Computed values

CsNdS2(0001) surface (#194) / the study of adsorption in HSE06 (starting from r2SCAN+rVV10's structures) / adsorption energy of CO by HSE06 -0.20 eV
TlSn2Br5(101) surface (#140) / the study of adsorption in HSE06 (starting from r2SCAN+rVV10's structures) / adsorption energy of CO by HSE06 -0.05 eV
TiTaCu(001) surface (#129) / the study of adsorption in HSE06 (starting from r2SCAN's structures) / adsorption energy of CO by HSE06 -1.261 eV
Ag2HgSiO4(010) surface (#42) / the study of adsorption in HSE06 (starting from r2SCAN's structures) / adsorption energy of CO by HSE06 -0.99 eV
VO(PO4) (#129), (001) slab / the study of adsorption in HSE06 (starting from r2SCAN's structures) / adsorption energy of CO by HSE06 -0.17 eV
Li2MnZr6Cl15(100) surface (#139) / the study of adsorption in HSE06 (starting from r2SCAN+rVV10's structures) / adsorption energy of CO by HSE06 -0.34 eV
ScInTe3(20-1) surface (#12), slab: large / the study of adsorption in HSE06 (starting from r2SCAN+rVV10's structures) / adsorption energy of CO by HSE06 0.01 eV
MoAlB MAB phase(010) surface / the study of adsorption in HSE06 (starting from r2SCAN's structures) / adsorption energy of CO by HSE06 -1.679 eV